* gas-phase dissociative electron attachment e⁻ + SiMe(NC4H8) → Si(NC4H8) + CH3⁻, ligand: pyrrolidino: ωB97M-V//ωB97X-D3(BJ) (remark: not checked against measurements) thermochemical reaction threshold ΔE(0 K) 3.12 eV
* one Ru atom on free-standing nanoporous graphene with a F-terminated one-ring pore (6 C atoms removed, 6 rim atoms each bonded to one F): RPBE on r2SCAN+rVV10 geometries (remark: not checked against measurements; a trap on the path costs more to leave; the highest hop lies on one face, not in the crossing) energy barrier for passing through the monolayer from the landing site 1.14 eV
* rocksalt tantalum(III) nitride: DFT-r2SCAN (remark: not checked against measurements; the lattice has imaginary phonons at 295 K in one or more functionals) PDOS_Ta-s(E$_F$)/ΣPDOS(E$_F$) 2 %, Ta d-orbital share of the PDOS at E$_F$ 80 %, PDOS_N-s(E$_F$)/ΣPDOS(E$_F$) 1 %, N p-orbital share of the PDOS at E$_F$ 16 %
* As on S's site in free-standing monolayer 1T-HfS2: r2SCAN+rVV10 (remark: a further charge may be stable) most stable charge state for E$_F$ at midgap -1 e
* amorphous In-Ga-Zn oxide (In:Ga:Zn = 2:2:1), In atom (bonded to 6 O at 2.07 to 2.38 Å), defect-free, quenched sample 4: DFT-r2SCAN (remark: such values missed their lab check, which had only other elements; a learned potential made the glass) ¹¹⁵In C_Q 291 MHz, quadrupolar asymmetry 0.24
* amorphous InGaZnO4 (cooled at 270 K/ps), metal atom (of those within 4 Å) whose 1s level changes most at an O vacancy (charge +2): r2SCAN ΔSCF (remark: not checked against measurements; a learned potential made the glass; without the cell's charged background, about 0.2 eV higher per unit of positive charge; most sites include a lasting rearrangement of the glass) Ga 2p XPS binding-energy shift from the element's average in the defect-free film (mean over 8 Ga-occupied sites) 0.75 eV, Ga 2p binding energy minus its mean value in the defect-free film (minimum over 8 Ga sites) 0.33 eV, highest Ga 2p core-level shift among 8 Ga sites, relative to the mean Ga 2p binding energy of the defect-free film 1.38 eV, Zn 2p XPS binding-energy shift from the element's average in the defect-free film (mean over 11 Zn-occupied sites) 0.48 eV, Zn 2p binding energy minus its mean value in the defect-free film (minimum over 11 Zn sites) -0.32 eV, highest Zn 2p core-level shift among 11 Zn sites, relative to the mean Zn 2p binding energy of the defect-free film 0.91 eV
* clean (0001) facet of Ru, reaction [C4H9S]* + HfCp(OMe)3 → OMe* + [C4H9S]Hf(C5H5)(OMe)2 (HfCp(OMe)3 = (cyclopentadienyl)trimethoxohafnium) at a full inhibitor layer of butanethiol (bound by BuSH → C4H9S* + ½ H2; 5.7 per nm²), less one molecule per cell,, 1.57 nm² cell, gas at 10 Pa: transition-state theory on rev-vdW-DF2//r2SCAN+rVV10 (remark: not checked against measurements; from a constrained structure, not a true saddle; the separated products may be too high; the true top may be higher; with estimated vibrations) log10 of the net rate per site in s⁻¹ at 150 °C, ignoring competing reactions -37.0, log10 of the net rate per site in s⁻¹ at 250 °C, ignoring competing reactions -31.2, log10 of the net rate per site in s⁻¹ at 350 °C, ignoring competing reactions -27.1
* In-substituted wurtzite GaN (50% cation-site substitution), stress-free, one quasi-random Ga24In24N48 cell: DFT-PBEsol (remark: not checked against measurements) unit-cell parameter a 3.359 Å, c-axis length 5.443 Å
* beta-gallia, point defect Pt$_\text{Ga}$, on the Ga site with 6 O neighbours at a mean 2.00 Å, net spin 0 μB at charge +1 and 1 μB at charge 0: HISS (remark: the host also self-traps holes; such values missed their lab check) full width at half maximum of the emission band at 0 K for hole capture at charge 0 0.67 eV
* Pt(111)-supported Ag3 cluster, lowest flat-lying form: r2SCAN+rVV10 (remark: the program warned about an electronic state) smallest Ag-Ag separation within the cluster 2.83 Å, closest contact with a surface Pt atom 2.72 Å, total Bader charge of the cluster 0.67 e, sum of the Hirshfeld spin moments of the cluster atoms 0.0 μ_B, cluster–support adhesion energy, E$_{adh}$ (gas-phase cluster fixed in the adsorbed geometry as reference, positive for binding) 6.78 eV
* alpha-quartz silicon(IV) oxide (space group P3$_2$21), N$_\text{O}$-Ga$_\text{Si}$ associate, charge -1, spin 1/2, about C1 symmetry, nucleus: Ga with 3 O at 1.81 Å and 1 N at 1.87 Å, part of the defect, 1.87 Å from the atom with the most spin: PBEsol on HSE06 geometries ⁶⁹Ga nuclear quadrupole coupling eQV_zz/h -14.2 MHz, Voronoi spin population of the atom 0.003 electrons
* uncovered (110) face of molybdenum, P atom (bonded to 4 Mo of the surface) of reacted PH3 (split into P (on Mo) and 3 × H (on Mo)), coverage 0.89 per nm²: PBEsol ΔSCF on r2SCAN+rVV10 geometries (remark: not checked against measurements; other products may be lower) work-function-corrected P 2p3/2 binding energy shift vs. P with 3 bonded H neighbours in PH$_3$ vapour (Φ of the adsorbate-free surface added) -4.07 eV
* Si DB backed by three Si atoms near the Si(001)/Al$_2$O$_3$ interface, 0.6 Å into the Si from interface 2, the lower (001) face of Si against Al2O3, Fermi level at the VBM of Si, against H2 molecules: DFT-HSE06 (remark: one site in one model; not checked against measurements) defect formation energy from the H-passivated site, charge state +1 1.19 eV, defect formation energy from the H-passivated site, charge state 0 1.21 eV, defect formation energy from the H-passivated site, charge state -1 1.97 eV
* CH$_3$CH$_2$CH$_2$/Co(0001) adsorption system: rev-vdW-DF2 total net Bader charge summed over the adsorbate atoms -0.32 e, work function change upon adsorption at one adsorbate per 0.85 nm² -0.90 eV, upper end of the adsorbate's harmonic vibrational spectrum 3015 1/cm
* the gas-phase oxidative addition RhCl(PF3)2 + H2O → RhH(OH)Cl(PF3)2: r2SCAN-D4//ωB97X-D3(BJ) (remark: the same calculation in ωB97M-V missed its lab check on activation energies) activation enthalpy ΔH‡ at 298 K for the singlet pathway from isolated reactants 34.8 kJ mol⁻¹
* clean (110) facet of W, reaction CoCp(CO)2 → C7H4CoO2* + H* (by C-H scission; CoCp(CO)2 = dicarbonyl(cyclopentadienyl)cobalt), 1.13 nm² cell: optB88-vdW//r2SCAN+rVV10 (remark: r2SCAN+rVV10 missed its lab check on barriers; the adsorbed molecule has a nearly broken bond) energy barrier with respect to the adsorbed state 0.90 eV
* amorphous MoO$_3$ with 4.1 OH/nm² (model of the native oxide on Mo), reaction Hf(NMe2)4 → Hf(NMe2)3* + NMe2* (Hf(NMe2)4 = tetrakis(dimethylamido)hafnium) at a full inhibitor layer of ethanol (bound by EtOH + OH* → C2H5O* + H2O; 3.4 per nm²), less one molecule per cell,, 1.46 nm² cell, gas at 10 Pa: transition-state theory on r2SCAN+rVV10 (remark: not checked against measurements; a structure isn't fully relaxed; from a constrained structure, not a true saddle; one patch of a glass that a learned potential made; with estimated vibrations) log10(A / s⁻¹) for the reaction from the adsorbed state at 250 °C 11.2, base-10 logarithm of the unimolecular rate constant from the adsorbed state in s⁻¹ at 250 °C 5.7
* an O vacancy near the interface of amorphous SiO2 on amorphous InGaZnO4 (model 2), 3.4 Å into the amorphous InGaZnO4 from interface 2, at a site bonded to 1 Ga + 1 In + 1 Zn: HISS (remark: one site in one model; shallow levels aren't counted; includes a wider rearrangement of the stack; a lower structure may be missing) preferred charge state for a Fermi level at the valence band top of amorphous InGaZnO$_4$ 2 e, stable charge state at the CBM of amorphous InGaZnO$_4$ 0.00 e
* Ti(CH3CH(CH3)O)(CH3C(CH3)O) adsorbed on Si-terminated C54-TiSi2(111): RPBE//rev-vdW-DF2 (remark: the same calculation in rev-vdW-DF2 missed its lab check) formation energy taking Ti(s), CH$_4$(g), H$_2$O(g) and H$_2$(g) as the reference states 3.61 eV
* CoCp2 adsorbed on β-Si3N4(0001) with 6.0 OH and 6.0 NH per nm², coverage 0.67 per nm², intact: rev-vdW-DF2//r2SCAN+rVV10 (remark: not checked against measurements; the surface is metastable, as it has a lower form) adsorption energy E$_{ads}$ (negative = exothermic) -0.50 eV
* H-terminated Si$_{0.5}$Ge$_{0.5}$(100)-(2×1) with one H per dimer atom, etch step (*Ge)(*GeH)(*Si)Si(OH) + H2O(g) + H2O(g) → (*GeH)(*Si)Si(OH)2 + *GeH + H2O(g) (H2O breaking the Si-Ge back bond, with a second H2O as the proton's relay), at the Si that starts bonded to O at 1.66, Si at 2.36, Ge at 2.40 and Ge at 2.47 Å, whose 2.40 Å bond breaks, 1.22 nm² cell: HSE06-D3(BJ)//r2SCAN+rVV10 (remark: its k-points omit Γ, so the gap may be too wide; one random arrangement of the alloy) lowest unoccupied orbital energy ε$_{LUMO}$ of the slab relative to E$_{vac}$ (post-step, any volatile product removed) -3.05 eV
* a-TiO$_2$ slab with 4.1 surface OH per nm², reaction O-H* + Hf(NMe2)4 → O-Hf(NMe2)3* + HNMe2 (Hf(NMe2)4 = tetrakis(dimethylamido)hafnium) at a full inhibitor layer of acetic acid (bound by AcOH + OH* → C2H3O2* + H2O; 4.1 per nm²), less one molecule per cell,, 1.46 nm² cell: r2SCAN+rVV10 (remark: not checked against measurements; one patch of a glass that a learned potential made) ΔE, separated reactants → adsorbed products -2.44 eV, ΔE$_{rxn}$ (separated reactants → separated products) -1.73 eV
* a-HfO$_2$ slab with 6.7 surface OH per nm², reaction O-H* + HfCp(NMe2)3 → O-Hf(C5H5)(NMe2)2* + HNMe2 (HfCp(NMe2)3 = (cyclopentadienyl)tris(dimethylamido)hafnium) at a full inhibitor layer of pyrrole (bound by pyrrole + OH* → C4H4N* + H2O; 3.3 per nm²), less one molecule per cell,, 1.19 nm² cell: HSE06-D3(BJ)//r2SCAN+rVV10 (remark: not checked against measurements; an unconfirmed saddle; one patch of a glass that a learned potential made) energy of the transition state with respect to the separated reactants -0.05 eV, energy barrier with respect to the adsorbed state 1.55 eV, increase in TS energy caused by the inhibitor, relative to the uninhibited surface, each at its best site 1.70 eV
* amorphous In-Ga-Zn oxide (In:Ga:Zn = 5:1:3), O atom (neighbours Ga at 1.84 Å (which has 4 O), Zn at 1.94 Å (4 O), In at 2.08 Å (5 O); 3.46 Å from the defect) at an O vacancy (charge +2; the missing O was bonded to 3 In and 1 Zn; nearest metals Zn at 2.1 Å, In at 2.5 Å, In at 2.8 Å, In at 2.9 Å and Zn at 3.2 Å), 1 eV broadening, energy scale calibrated to ZnO's measured peak: LAK with a full core hole on r2SCAN geometries (remark: not checked against measurements; a learned potential made the glass; includes a lasting rearrangement of the glass) O K-edge absorption cross section at the 1st of 2 peaks 1.14 Mb, maximum cross-section σ$_{max}$ of O K-edge absorption peak 2 of 2 0.37 Mb
* gaseous Bi(OH), name: hydroxobismuth: ωB97M-V//ωB97X-D3(BJ) 2S+1 (ground state) 3
* wurtzite gallium mononitride (space group P6$_3$mc), point defect Sb$_\text{Ga}$, charge +2, atom: N with 1 Sb at 1.99 Å and 3 Ga at 2.01 to 2.02 Å, 2.0 Å from the defect: r2SCAN ΔSCF (remark: such values missed their lab check) change in nitrogen 1s binding energy from its perfect-crystal value 1.63 eV, initial-state component of the nitrogen 1s XPS chemical shift, referenced to the defect-free host 1.77 eV, final-state contribution to the N 1s core-level shift relative to the perfect crystal -0.14 eV
* c-indium sesquioxide, point defect Cu$_\text{In}$, charge +1, spin 3/2, on the In site with 6 O at a mean 2.18 Å, about C1 symmetry, nucleus: Cu with 6 O at 1.99 to 2.08 Å, part of the defect and with the most spin: PBEsol on HSE06 geometries (remark: transition-metal guests' couplings missed their lab check; the ground state is unsure; not a gapped ground state in this method; the orbital term is left out, and may be large) b(⁶³Cu) in A∥ = a + 2b -12.3 MHz
* clean (111) facet of Cu, reaction [C2H3O2]* + HfCp2Cl2 → Cl* + [C2H3O2]Hf(C5H5)2Cl* (HfCp2Cl2 = dichlorobis(cyclopentadienyl)hafnium) at a full inhibitor layer of acetic acid (bound by AcOH → C2H3O2* + ½ H2; 6.7 per nm²), less one molecule per cell,, 1.48 nm² cell, gas at 10 Pa: transition-state theory on rev-vdW-DF2//r2SCAN+rVV10 (remark: not checked against measurements; with estimated vibrations) log10 of the net rate per site in s⁻¹ at 150 °C, ignoring competing reactions -10.7, log10 of the net rate per site in s⁻¹ at 250 °C, ignoring competing reactions -8.9, log10 of the net rate per site in s⁻¹ at 350 °C, ignoring competing reactions -7.7
* zincblende aluminium arsenide, point defect Ga$_\text{Al}$, neutral, 1e20 defects/cm³: PBEsol (partly with r2SCAN force constants) + T-matrix and Boltzmann transport (remark: the same calculation in r2SCAN missed its lab check) relative decrease in lattice thermal conductivity κ$_L$ at 300 K 30 %, additional thermal resistivity at 300 K 6.1 m K/kW
* amorphous multicomponent oxide with In, Ga and Zn cations in a mole ratio of 1:4:1, Ga atom (bonded to 4 O; 3.55 Å from the defect) at an O vacancy holding one H (charge +1; as H on metal; the missing O was bonded to 1 In and 2 Ga; nearest metals Zn at 2.0 Å, In at 2.3 Å, Ga at 2.7 Å, Ga at 3.1 Å and Ga at 3.4 Å): HSE06 on r2SCAN geometries (remark: such values missed their lab check; a learned potential made the glass; includes a lasting rearrangement of the glass) NQCC C_Q for Ga-71 16.4 MHz
* Mn substituting for Si at the coincidence interface of Si-terminated CoSi2(111) with β-Si3N4(0001), one solute atom per 0.49 nm², matched at 4:1 surface cells, rotated by 0°, Si3N4 strained by -1.2% and -1.2%: DFT-r2SCAN (remark: not checked against measurements; an idealized interface, with no sites tried inside the Si3N4) impurity segregation energy at the most favourable site with respect to a substitutional lattice site in bulk CoSi$_2$ (negative = exothermic) -0.20 eV
* gas-phase ion-pair formation e⁻ + SiHMe3 → SiHMe2⁺ + CH3⁻ + e⁻: r2SCAN-D4//ωB97X-D3(BJ) (remark: not checked against measurements) thermochemical reaction threshold ΔE(0 K) 10.53 eV